DFT results

- IrSbSe [#14]: r2SCAN effective mass of electrons 0.62 mₑ
- MgIn2Ga [I-4m2]: rVV10 density of states within about 0.2 eV of the Fermi energy 0.388 states/eV per atom, Fermi velocity averaged over the Fermi surface 12.45 10⁵ m/s
- Li<sub>2</sub>AgSc [#225]: PBEsol density of states within about 0.2 eV of the Fermi energy 1.314 states/eV per atom, Fermi velocity averaged over the Fermi surface 2.577 10⁵ m/s, single-crystal elastic constant C11 34.58 GPa, single-crystal elastic constant C12 52.58 GPa, single-crystal elastic constant C44 15.45 GPa
- HgCd<sub>2</sub>S<sub>2</sub>Se [#44]: vdW-DF lowest optical phonon frequency at Γ (imaginary shown as negative) 23.91 1/cm
- Pd2Pb [P63/mmc]: HSE03 density of states within about 0.2 eV of the Fermi energy 0.395 states/eV per atom
- CuCaAsF [#129], -1% axial strain in the [100] direction: r2SCAN density of states within about 0.2 eV of the Fermi energy 0.336 states/eV per atom, total energy per atom referenced to zero strain 0.333 meV/atom, uniaxial stress (tension positive) -0.866 GPa
- BeMg<sub>3</sub>N<sub>2</sub>O [#123]: PBEsol bulk elastic modulus 131 GPa
- CoMoTiHf [#99]: PBEsol+SOC density of states within about 0.2 eV of the Fermi energy 0.911 states/eV per atom, largest orbital moment magnitude on any atom 0.030 μ_B
- PbZn7O8 [P3m1]: r2SCAN effective mass of electrons 0.63 mₑ
- TiSrO<sub>3</sub> [#87], (001) plane strained biaxially by +2%, remaining dimensions unchanged: PBEsol directionally averaged hole effective mass (harmonic mean) 2.222 mₑ, total energy per atom referenced to zero strain 3.884 meV/atom, average in-plane stress (σ<sub>xx</sub> + σ<sub>yy</sub>)/2 (tensile > 0) 2.216 GPa
- HgCdGe<sub>2</sub>P<sub>3</sub>As [#1]: BEEF-vdW (remark: doubtful: it includes the strain energy of another functional's geometry) formation energy per atom 0.0 eV atom⁻¹
- CdLiKS<sub>2</sub> [#12]: r2SCAN calculated direct gap E<sub>g</sub>,dir 2.471 eV
- In<sub>4</sub>CdZn<sub>3</sub>La<sub>4</sub>Mg<sub>4</sub> [#215]: PET-OMat-S (machine-learned potential) shear modulus (VRH average) 21.85 GPa, Hill-averaged Young's modulus 57.16 GPa, single-crystal elastic constant C11 73.96 GPa, single-crystal elastic constant C12 37.57 GPa, single-crystal elastic constant C44 24.69 GPa, Voigt-Reuss-Hill Poisson ratio ν<sub>VRH</sub> 0.308
- monoclinic TaBiBa<sub>2</sub>O<sub>6</sub>: PBEsol formation energy per atom -2.7 eV atom⁻¹
- PdNiBe<sub>2</sub>O<sub>6</sub> [#146]: PET-OMat-S (machine-learned potential) (remark: without LO-TO splitting) maximum zone-center phonon frequency (no LO-TO splitting) 795 1/cm
- Cr<sub>2</sub>VTiN<sub>4</sub> [#47]: r2SCAN formation energy per atom -1.2 eV atom⁻¹